First-principles data

Q: What does binary-encounter-Bethe (BEB) theory on G0W0 levels//ωB97X-D3(BJ) give for gaseous InCl3(AsH3) (name: (arsine)trichloroindium) (remark: not checked against measurements)?
A: The incident electron energy at maximum ionization cross section is 68 eV.

Task: estimate the optB88-vdW//rev-vdW-DF2 result for the reaction RuCl4* + H* → RuCl3* + HCl* on Ru/Si-terminated CsCl-type RuSi(110) precovered with 12.3 H per nm² (A = 0.97 nm²) (remark: the same calculation in rev-vdW-DF2 missed its lab check on clean surfaces' barriers; the clean surface's value is doubtful).
Answer: ΔETS relative to the clean surface (gas-phase reference for both) 2.02 eV

Task: estimate the r2SCAN-D4//ωB97X-D3(BJ) result for the gas-phase abstraction TaH3Cp2 + CH3 → TaH2Cp2 + CH4 (remark: the same calculation in ωB97M-V missed its lab check on transition metals' reaction enthalpies; strong spin-orbit coupling is left out).
Answer: heat of reaction ΔH at 298 K -159.8 kJ/mol

Q: What does DFT (r2SCAN) give for Ga vacancy point defect near the junction of GaN(0001) and Al0.5Ga0.5N lattice-coherent with it in the plane (1.6 Å inside GaN from its N-polar (000-1) interface with Al0.5Ga0.5N (interface 2), bonded to 4 N) (remark: one site in one model; a metastable level in HSE06; a broken-symmetry spin state; the same calculation in HSE06 missed its lab check)?
A: The energy of the +1/0 transition level relative to the valence-band edge of GaN is 0.03 eV.

Q: What does optB88-vdW//rev-vdW-DF2 give for (CH3)3CN adsorbed on (112)-oriented, Si-terminated tetragonal MoSi2 after prior adsorption of 7.3 N atoms/nm² (A = 1.24 nm²) (remark: the same calculation in rev-vdW-DF2 missed its lab check on clean surfaces; the surface itself rearranges; an adsorbed state may be short-lived; the layer has a lower arrangement that the search missed; may include a further rebuilding of the surface)?
A: The ΔEf (vs. CH4(g), NH3(g), H2(g)) is 1.72 eV.

Task: estimate the DFT (r2SCAN) result for ZnO (space group P6_3mc) doped with 5.9×10²⁰ cm⁻³ of La replacing 1.39% of the Zn atoms (periodic dopants in charge state q = 0, undoped lattice parameters from r2SCAN, w/o SOC) (remark: not checked against measurements).
Answer: carrier group velocity at the Fermi surface divided by that of the pristine host band, corrected for the array's zone folding 0.99, band-unfolding weight on the Fermi surface 97 %, La contribution to the band at the Fermi level 0.6 % and site-projected band weight at the Fermi surface (replaced atom, before doping) 0.6 %

Q: What does LAK on r2SCAN geometries give for an O atom (bonded to 3 Ga and 1 Zn; to 3 Ga without the defect; 3.06 Å from the defect) at an O vacancy holding two H (charge 0; as two H on metals; the missing O was bonded to 2 Ga and 1 Zn; nearest metals Ga at 1.8 Å, Ga at 1.9 Å, Zn at 2.4 Å, Zn at 2.6 Å and Ga at 3.4 Å) in amorphous ternary oxide containing gallium and zinc in a mole ratio of 1 to 1 (remark: such values missed their lab check; a learned potential made the glass; includes a lasting rearrangement of the glass; the sign means little, as η is near 1)?
A: The ¹⁷O QCC (C_Q) is 2.06 MHz.

Task: estimate the rev-vdW-DF2 result for HCOOH adsorbed on the (111) face of rhodium with an existing adlayer of 1.9 EtCp/nm² (A = 1.57 nm²) (remark: this method missed its lab check on clean surfaces; an adsorbed state may be short-lived; the clean surface's cell may differ in width).
Answer: shift in adsorption energy vs. the clean surface (positive if weaker) 0.10 eV

Q: What does TASK give for O on C's site near the interface of SiO2 on the polar faces of 4H-SiC (0.5 Å into the 4H-SiC from interface 1, the Si face, (0001), of 4H-SiC against SiO2, at a site bonded to 4 Si) (remark: one site in one model; shallow levels aren't counted; its depth differs with its charge)?
A: The equilibrium charge state for EF = E_VBM of 4H-SiC is 2 e and the defect charge state with the Fermi level at the conduction band edge of 4H-SiC is 0.00 e.

Task: estimate the r2SCAN ΔSCF result for a N–S defect pair (N_O–S_O) in β-Ga2O3 in C2/m (charge +3, on the O site with 3 Ga at 1.84 to 1.94 Å, atom: O with 1 S at 1.66 Å and 2 Ga at 1.93 to 2.26 Å, 1.7 Å from the defect) (remark: such values missed their lab check).
Answer: O 1s core-level shift relative to the same site in the perfect crystal 2.56 eV, ΔEB(O 1s) relative to the perfect-crystal O site average 2.34 eV, O 1s BE shift due to initial-state effects, relative to the same lattice site in the pristine bulk 2.81 eV and final-state term of the O 1s CLS (referenced to the equivalent site in the defect-free bulk) -0.25 eV

Task: estimate the ωB97X-D3(BJ) result for the gas-phase proton-transfer reaction RhH2Cl + H2 → RhH3 + HCl.
Answer: bond length r(Rh–Cl) (reactant 1, reacting bond) 2.18 Å, first-reactant Mayer bond order for the Rh–Cl bond that undergoes reaction 1.04, q_Hirshfeld(Rh) in the first reactant 0.34 e, r_H–H (reacting bond, reactant 2) 0.76 Å and MBO of the reacting H–H bond in reactant 2 1.00

Q: What does r2SCAN+rVV10 give for the rearranged, fluorinated (-111) surface of monoclinic HfO2 with fluorine on it, after adsorbing 3.1 molecules of HF per square nanometer (cell area 1.31 nm²) (remark: a rebuilt layer, which a real surface needn't reach; from a provisional projection)?
A: The mean F-Hf ICOHP for added F bonded to 2 Hf is -4.40 eV and the mean fluorine–hafnium bond order (ICOBI) for added fluorine bound to 2 Hf is 0.44.

Task: estimate the r2SCAN+rVV10 result for a neutral Sb atom on N's site in clean GaN(0001) with a 2×2 Ga-adatom reconstruction (surface supercell of 1.05 nm²).
Answer: d_avg of the Sb–host bonds with Sb in atomic layer 6 2.53 Å

Q: What does optB88-vdW//rev-vdW-DF2 give for the reaction SiH2Cl2* → SiH2Cl* + Cl* on Si-terminated C54-TiSi2(111) precovered with 3.9 (Cp) per nm² (A = 1.82 nm²) (remark: the same calculation in rev-vdW-DF2 missed its lab check on clean surfaces' barriers; the layer has a lower arrangement that the search missed; the barrier may be too high, as the path starts above the reactants' lowest state; only an estimate, as no saddle converged; further bonds break past the saddle)?
A: The barrier height from the adsorbed reactant to the transition state is 1.15 eV and the apparent activation barrier, referenced to the gas-phase reactant is 0.67 eV.

Task: estimate the DFT (r2SCAN) result for a dangling bond on a Si atom bonded to three N, with F added, near the interface of Si3N4 on the polar orientations of Al0.25Ga0.75N (1.0 Å from the N-face Al0.25Ga0.75N (000-1) interface (interface 2) into the amorphous Si3N4) (remark: one site in one model; the site was built around H, so may be tight; a lower structure may be missing; not checked against measurements).
Answer: binding energy of F relative to a free F atom (positive if bound), charge state 0 before and after binding 6.76 eV, BE w.r.t. free F atom (positive = bound, midgap EF in Al0.25Ga0.75N) 5.67 eV and F binding energy relative to the gas-phase atom (positive when bound, electron chemical potential at the Al0.25Ga0.75N CBM) 6.76 eV

Q: What does DFT (r2SCAN) give for a Re substitutional on Al in wurtzite AlN in P6_3mc (total magnetic moment 0 μB for q = +4 and 1 μB for q = +3) (remark: an unsure charge correction; one charge would lose its carrier to a band; such values missed their lab check)?
A: The spectral width of the emission at T = 0 K (e⁻ capture, initial q = +4) is 0.54 eV.

Task: estimate the r2SCAN ΔSCF on r2SCAN+rVV10 geometries result for a C atom (bonded to H, 2 C and Mo, and to W of the surface; C-C 1.43 Å, C-Mo 2.26 Å, C-surface W 2.45 Å) of intact adsorbed Mo(C6H6)2 on clean W(110) surface (at a coverage of 0.88/nm²) (remark: its lab check passed, but had no case like this; partly dissociated, with a bond stretched by over 18%).
Answer: C 1s core-level binding energy (CLBE, Fermi-level reference, aligned to one measured peak) 284.88 eV

Q: What does DFT (r2SCAN) give for an O atom (bonded to 2 Ga and 1 Zn at 1.86 to 1.97 Å) in amorphous ternary oxide containing gallium and zinc in a mole ratio of 2 to 1 (non-defective cell, melt-quench realization 6) (remark: such values missed their lab check; a learned potential made the glass)?
A: The ¹⁷O QCC (C_Q) is 5.32 MHz and the EFG asymmetry parameter η is 0.11.

Q: What does ωB97M-V/C-PCM//B3LYP-D4 give for the aqueous cleavage of the Ti-N bond of Ti(OOH)(OH)2-NHTi(OH)3 (a cluster model of titanium nitride in peroxide) by water (hydrolysis in pure H₂O, 3 explicit waters in addition to the reactants) (remark: this method missed its lab check; the change with temperature is unreliable; the metal has fewer neighbors than in many solids, so may react far more easily than its film; the metal may hold too few waters; ωB97M-V's barriers on metals are below measured ones; forms with a further bridge, which can be much lower, were left out)?
A: The log10 of the Eyring rate constant per bond (s⁻¹) in pure water at 80 °C is 9.3.

Q: What does DD-PBE0 on HSE06 geometries give for N on O's site next to Sc on Zr's site in monoclinic ZrO2 in P21/c (charge +1, spin 1/2, on the O site with 3 Zr at a mean 2.09 Å, about C1 symmetry, nucleus: O with 1 N at 1.38 Å, 1 Sc at 2.27 Å and 2 Zr at 2.28 Å, 1.38 Å from the atom with the most spin)?
A: The ¹⁷O isotropic hyperfine coupling constant is -11.0 MHz, the ¹⁷O anisotropic hfi parameter (A∥ − a)/2 is -22.2 MHz, the nuclear quadrupole coupling constant of ¹⁷O is -11.5 MHz and the atomic spin population (Voronoi partitioning) is 0.122 electrons.

Task: estimate the PBEsol on r2SCAN geometries result for a K substitutional on Ta in TaC in Fm-3m (remark: not checked against measurements).
Answer: solution energy of K relative to bulk K and bulk Ta 6.87 eV

Q: What does DFT (r2SCAN) give for Ru on the Al site at the coincidence interface between NiAl(110) and O-terminated α-quartz SiO2(0001) (one solute atom per 1.74 nm², with SiO2 strained 2.9% and 0.8% to fit a 15:8 surface-cell match at 30° rotation) (remark: not checked against measurements; an idealized interface, with no sites tried inside the SiO2; the partner has distorted; the conductor would break within itself first; the fracture surfaces are metastable; the bare oxygen-rich face may have a lower form)?
A: The surface segregation energy of a substitutional solute from bulk NiAl onto the NiAl fracture surface (< 0 when bound) is -1.32 eV.

Task: estimate the HSE06-D3(BJ)//r2SCAN+rVV10 result for the reaction Ga(CH3)3(g) + H* → Ga(CH3)2* + CH4(g) (exchange with a surface group; the two bonds swap partners) at a surface Si atom on H-terminated Si(111) (surface supercell of 1.15 nm²) (remark: not checked against measurements).
Answer: energy of adsorption before reaction, with negative values for bound states -0.50 eV, energy of reaction between isolated reactants and isolated products -1.08 eV, energy of reaction from isolated reactants to adsorbed products, before any product desorbs -1.22 eV and energy cost of desorbing the gaseous product from the surface 0.14 eV

Task: estimate the HSE06 on r2SCAN+rVV10 geometries result for Se-substituted tetragonal Hf0.5Zr0.5O2 (P42/nmc) with Se on 6.25% of the anion sites (zero stress, one Hf16Zr16O60Se4 special quasirandom structure (SQS)) (remark: not checked against measurements; the tetragonal cell is distorted, and is tetragonal only on average).
Answer: theoretical energy gap (counting any defect levels) 2.86 eV

Task: estimate the DFT (r2SCAN) result for an O atom (bonded to 2 In and 1 Ga; 3.55 Å from the defect) at an O vacancy (charge +2; the missing O was bonded to 1 In and 3 Ga; nearest metals Ga at 2.2 Å, Ga at 2.3 Å, Ga at 2.3 Å, In at 2.7 Å and Ga at 3.0 Å) in amorphous ternary oxide containing indium and gallium in a mole ratio of 1 to 1 (remark: such values missed their lab check; a learned potential made the glass).
Answer: ¹⁷O QCC (C_Q) 5.48 MHz and EFG asymmetry parameter η 0.21

Q: What does r2SCAN on HSE06 geometries give for a Ni substitutional on Si in zinc-blende SiGe (an ordered alloy, charge +1, spin 1/2, about C3v symmetry, nucleus: Si with 4 Ge at 2.39 to 2.41 Å, 3.94 Å from the atom with the most spin, mean of 3 alike) (remark: sensitive to the k-mesh)?
A: The atomic spin population (Voronoi partitioning) is 0.033 electrons.

Q: What does DFT (PBEsol) give for diffusion of the interstitial H along the Σ3 (111)[1-10] symmetric tilt grain boundary in rock-salt TiN (remark: not checked against measurements)?
A: The migration energy along [1-10] is 1.38 eV, the migration energy along [11-2] is 1.38 eV, the minimum migration barrier over directions, relative to the bulk value is 1.06 eV and the migration barrier in the easiest direction minus the bulk's, plus the segregation energy is -0.21 eV.

Task: estimate the DD-r2SCAN result for a Hf–Hf defect pair (Hf_Al–Hf_Al) in alpha-Al2O3 (most stable geometry for each charge state) (remark: the supercell may bias an open shell's anisotropy; not checked against measurements).
Answer: algebraically smallest eigenvalue of Pij, the elastic dipole tensor, in the +1 charge state with EF at the valence-band edge (positive if the crystal expands) 33.4 eV, middle principal elastic dipole moment at charge +1, Fermi level at VBM (sign convention: positive expands the crystal) 38.3 eV and highest elastic dipole principal value for the defect with charge +1, Fermi level at the top of the valence band (expansion positive) 38.3 eV

Task: estimate the DFT (PBEsol) result for the band of the symmetric C-H stretch of CH2 bonded to C and three Ru (one mode per cell) at the reacting site after the step ZnEt* → Zn* + Et* (earlier: ZnEt2 dissociates at its bond to Et) on clean Ru(0001) surface (simulation cell of 1.0 nm²) (remark: such values missed their lab check in r2SCAN+rVV10; the product may have lower forms).
Answer: vibrational frequency in the harmonic approximation 2167 cm-1

Task: estimate the r2SCAN+rVV10 result for a C atom (bonded to 2 H, O and C) of intact adsorbed EtOH on bare anatase TiO2(101) (coverage 0.86 per nm²).
Answer: d_C-H 1.09 Å, d_C-O 1.45 Å, r(C-C) 1.51 Å and Δz above the uppermost heavy atom of the adsorbate-free surface 2.2 Å

Q: What does r2SCAN on HSE06 geometries give for a W–O defect pair (W_Hf–O_i) in HfZrO4 in Pc (polar orthorhombic phase, Hf and Zr in alternate (001) planes, charge +1, spin 1/2, about C1 symmetry, nucleus: Hf with 7 O at 2.02 to 2.25 Å, 3.14 Å from the atom with the most spin) (remark: this charge is never the stable one)?
A: The atomic spin population (Voronoi partitioning) is -0.004 electrons.

Q: What does DFT (r2SCAN) give for Cl_O in amorphous In-Zn oxide (In:Zn = 2:1) (at an O site with original In–O bond lengths of 2.05, 2.10, 2.20 and 2.34 Å) (remark: a learned potential made the glass; not checked against measurements; one site in one model)?
A: The Fermi level, counted upwards from the conduction band minimum, at which the ion takes two electrons and parts into a neutral O vacancy and a distant ion (charge +1) is 0.85 eV.